First-principles data

crystal & space group & system & theory & remark & result & experiment \\
\hline
Cu$_{3}$Ni(11$\bar{2}$0) surface & R$\bar{3}$m & d$_{slab}$ = 3.7 Å & PBEsol & - & net spin moment 0.11 μ_B/atom & - \\
Ag2AlGaTe4 & I-4 & - & PBE & doubtful & ε$_{∞}$ (isotropic average) 10.50 & - \\
Cd4SSeTe2 & Cm & (010) surface, 6.6 Å film & PBEsol & - & avg. NN distance r$_{NN}$ 2.591 Å; film thickness measured between the outermost atomic centers 5.030 Å; minimum atomic pair distance r$_{min}$ 2.459 Å & - \\
Sc2GeSiO7 & Cm & - & SevenNet-0+D3(BJ) (machine-learned potential) & - & E$_{form}$ -2.95 eV/atom & - \\
RuBiO$_{3}$ & R3c & neutral Bi on the Ru site, supercell of 30 atoms & PBEsol & - & D(E) averaged from about 0.4 eV below to about 0.4 eV above E$_{F}$ 0.438 states/eV per atom & - \\
CuPt-ordered AlGaAs$_{2}$ & - & - & r²SCAN & - & unit-cell edge length a 4.012 Å; c-axis length 19.65 Å; ρ 4.485 g/cm3; avg. NN distance r$_{NN}$ 2.455 Å; minimum atomic pair distance r$_{min}$ 2.453 Å & - \\
cubic Rb$_{2}$TeBr$_{6}$ & - & - & PBEsol & - & E$_{form}$ -1.30 eV/atom & - \\
LuLaO$_{3}$ & P2$_{1}$/m & - & PBE & - & softest optical mode frequency at q = 0 (negative if unstable) 75.88 cm⁻¹ & - \\
BeLiP(100) surface & P4/nmm & d$_{slab}$ = 5.4 Å & PBE & - & IP 4.49 eV & - \\
CoPtSi2 & Pmn21 & (100) surface, 8.6 Å film & r²SCAN & - & D(E) averaged from about 0.2 eV below to about 0.2 eV above E$_{F}$ 0.473 states/eV per atom & - \\
cubic SnBaO$_{3}$ & - & Zr atom occupying a Sn lattice site, substituted fraction x = 1/8 & PBE & - & unit-cell edge length a 4.184 Å; mean distance between the dopant and its 6 nearest neighbours 2.103 Å; volumetric strain based on volume per atom 0.402 % & - \\
PdAuSn8 & C222 & (010) surface, 5.8 Å film & r²SCAN & - & D(E) averaged from about 0.2 eV below to about 0.2 eV above E$_{F}$ 0.168 states/eV per atom & - \\
LiFeAs & P4/nmm & (100) surface, 5.7 Å film & SevenNet-l3i5 (machine-learned potential) & - & surface energy 0.95 J/m^2 & - \\
SnSb$_{2}$S$_{2}$Te$_{2}$ & - & neutral S on the Te site (next to 3 Sb) in a sheet, 28-atom simulation cell, biaxially strained in-plane by -0.5%, relative to the pure elements & PBE & - & defect formation energy -0.15 eV & - \\
SnSiGe2 & P1 & neutral Ge-on-Si antisite (site 3 of 3), 24-atom cell, from the pure elements & PBE & doubtful & defect formation energy -0.06 eV & - \\
Ga2SeS & R3m & As substituting for S (site 1 of 2), 1 in 8 & rev-vdW-DF2 & - & calculated largest eigenvalue gap in the neighborhood of the Fermi level 0.666 eV; calculated HOMO-LUMO gap 0.000 eV & - \\
WGeSi & Cmmm & - & PBEsol & - & E$_{form}$ -0.21 eV/atom & - \\
AgLi(10$\bar{1}$0) surface & R$\bar{3}$m & d$_{slab}$ = 5.9 Å & PBEsol & doubtful: it includes the strain energy of another functional's geometry & surface energy 0.89 J/m^2 & - \\
Pb$_{4}$SiGe$_{7}$ & P3m1 & - & PET-OMat-S (machine-learned potential) & - & incompressibility 43 GPa & - \\
Mn$_{6}$MgGe$_{6}$ & P6/mmm & - & LDA & doubtful: it includes the strain energy of another functional's geometry & E$_{form}$ -0.11 eV/atom & - \\
Y2O3 & R-3c & (0001) surface, 7.6 Å film & LDA & doubtful: it includes the strain energy of another functional's geometry & surface energy 1.64 J/m^2 & Y2O3 (cubic, Ia-3): mean surface energy 1.66 J/m² (surface enthalpy) \\
Sn2GeZnO4 & Pm & - & vdW-DF-cx & - & calculated smallest valence-to-conduction band gap at the same k-point 1.860 eV & - \\
RuCuAl2 & P4/mmm & Si substituting for Al, 1 in 16 & PBEsol & - & unit-cell edge length a 3.032 Å; c-axis length 5.648 Å; mean distance between the dopant and its 14 nearest neighbours 2.721 Å; volumetric strain based on volume per atom -0.523 % & - \\
WHfO$_{4}$(010) surface & Cmmm & d$_{slab}$ = 14.0 Å & PET-OMAD-S (machine-learned potential) & - & surface energy 1.03 J/m^2 & - \\